According to r2SCAN+D3(BJ), zircon (ZrSiO4) (+4.5% biaxial strain in (110), no Poisson relaxation) has a calculated lowest direct bandgap of 4.915 eV.